Within r2SCAN meta-GGA, boron at the germanium position (B_Ge) (site 2 of 2) in alpha-trigermanium tetranitride (1 in 12) is found to have a substitution energy E_sub of 0.76 eV.
Within HSE06 hybrid DFT, the (110) BaPdIn surface in C2/m (8.8 Å film) (remark: doubtful: it includes the strain energy of another functional's geometry) is found to have a surface energy per unit area of 0.78 J m-2.
the (100) Sr2InSn surface in P21/m (6.2 Å film) was studied in r2SCAN+SOC (remark: doubtful: it includes the strain energy of another functional's geometry), where its surface energy per unit area equals 0.69 J m-2.
Within PET-OMat-S (machine-learned potential), a neutral aluminum-on-germanium antisite defect (Al_Ge) in Y3Al4Ge2 in P31m (27-atom cell, from the pure elements) is found to have an energy of formation of 0.65 eV.
Within HSE06 hybrid DFT, the (010) CdSiPAs surface in Cc (8.1 Å film) is found to have an electron affinity (EA) of 4.13 eV.
TiNb5Al2C4 in P3m1 was studied in HSE06 hybrid DFT, where its N(E) within ~0.4 eV of EF equals 0.241 states/eV per atom.
The (100) surface of zircon-type LuVO4 in I41/amd (10.5 Å film) was studied in HISS+SOC, where its electron affinity (EA) equals 4.02 eV.
Within HSEsol, the (110) Sc5Co4Ga surface in P4/mmm (6.6 Å film) is found to have an electron work function of 4.13 eV.
Tin at the germanium position (Sn_Ge) (next to 1 Ge, 3 Pd and 5 Zr) in Zr2PdGe2 in C2/m (1 in 12) was studied in DFT (PBEsol), where its substitution energy E_sub equals 0.96 eV.
Within r2SCAN meta-GGA, V substituting for Pt in L12 Fe3Pt in Pm-3m (1 in 8) (remark: doubtful) is found to have a substitution energy E_sub of 1.23 eV.
A neutral Si vacancy (site 3 of 3) in Si3CSn2 in Cm (36-atom cell, from the pure elements) was studied in MS-B86bl (remark: doubtful: it includes the strain energy of another functional's geometry), where its energy of formation equals 2.93 eV.
Within r2SCAN meta-GGA, the (11-20) Co6Pd surface in R-3m (6.3 Å film) is found to have an electron work function of 4.53 eV.
Within r2SCAN meta-GGA, antimony at the germanium position (Sb_Ge) in Mg3ZnGe2O8 in R-3m (1 in 4) is found to have a length of lattice vector a of 5.926 angstrom, a length of lattice vector c of 14.51 angstrom, a mean dopant–neighbour distance over the 4 closest atoms of 1.991 angstrom and a volume change per atom of 4.035 %.
Within r2SCAN meta-GGA, Zn4In4PO9 in Cm (far pair) is found to have a total spin magnetic moment of the cell of 2 Bohr magnetons and a largest on-site spin moment of 0.403 Bohr magnetons.
Within HSE06 hybrid DFT, the (010) MgAg5Ga6 surface in C2/m (13.2 Å film) is found to have a N(E) within ~0.2 eV of EF of 0.306 states/eV per atom.
Mn2Fe3Al3 in Immm was studied in HSE06 hybrid DFT, where its N(E) within ~0.4 eV of EF equals 0.354 states/eV per atom.
Hf3ZrSeTe7 in Cm was studied in HSE06+D3(BJ), where its N(E) within ~0.4 eV of EF equals 0.133 states/eV per atom.
Within MACE-MPA-0+D3(BJ) (machine-learned potential), In3Ga3P2SbAs3 in P1 is found to have an average volume per atom of 25.7 Å³/atom.
Within r2SCAN+D3(BJ), the (100) Ag2SnS2Se surface in Cmc21 (12.2 Å film) is found to have an electron affinity (EA) of 4.39 eV.
Within r2SCAN+rVV10, germanium at the aluminum position (Ge_Al) in CoAl2S4 in I41/amd (1 in 8) (remark: not the ground state) is found to have a substitution energy E_sub of 2.75 eV.
Within HSE06 hybrid DFT, a neutral native potassium interstitial (K_i) in KCaAs in P4/nmm (24-atom cell, from the pure elements) (remark: doubtful: it includes the strain energy of another functional's geometry) is found to have an energy of formation of 1.48 eV.
Within vdW-DF-cx, calcium at the iridium position (Ca_Ir) in rutile-type iridium(IV) oxide (1 in 8) (remark: doubtful: it includes the strain energy of another functional's geometry) is found to have a substitution energy E_sub of -3.38 eV.
Calcium at the cadmium position (Ca_Cd) in chalcopyrite cadmium germanium diarsenide in I-42d (1 in 10) was studied in r2SCAN meta-GGA, where its length of lattice vector a equals 6.036 angstrom, its length of lattice vector c equals 11.22 angstrom, its mean dopant–neighbour distance over the 4 closest atoms equals 2.807 angstrom and its volume change per atom equals 1.192 %.
Within r2SCAN+D3(BJ)-ATM, the (110) Mg2RhAu surface in P4/mmm (13.7 Å film) is found to have a N(E) within ~0.2 eV of EF of 0.326 states/eV per atom.
Antimony at the tin position (Sb_Sn) (site 1 of 2) in HfZrSn2Se8 in P3m1 (1 in 6) was studied in HSE06+D3(BJ), where its theoretical width of the largest electronic gap close to EF equals 0.316 eV and its theoretical occupied-unoccupied gap equals 0.000 eV.
the (101) MnCo5 surface in P4/mmm (9.5 Å film) was studied in r2SCAN meta-GGA, where its theoretical E_gap equals 0.00 eV.
A neutral Ga vacancy in In2GaPSb2 in I-4m2 (30-atom cell, from the pure elements) was studied in MACE-MPA-0 (machine-learned potential), where its energy of formation equals 1.08 eV.
A neutral missing carbon atom (v_C) in Hf2ZnC in R-3m (28-atom cell) was studied in DFT (PBEsol), where its N(E) within ~0.4 eV of EF equals 0.464 states/eV per atom.
the (001) Nb2Co7 surface in C2/m (5.8 Å film) was studied in HSE06 hybrid DFT (remark: doubtful), where its electron work function equals 4.60 eV.
Cs2U2HfTiTe10 in P2/m was studied in HSE06 hybrid DFT, where its N(E) within ~0.4 eV of EF equals 0.232 states/eV per atom, its spin polarization near the Fermi level equals 13.93 % and its largest on-site spin moment equals 1.998 Bohr magnetons.
Within WC, Sc3Ru2Ni in P4/mmm (remark: doubtful) is found to have a N(E) within ~0.2 eV of EF of 0.404 states/eV per atom.
TaNbMo2As8 in Pm was studied in rSCAN, where its N(E) within ~0.4 eV of EF equals 0.332 states/eV per atom.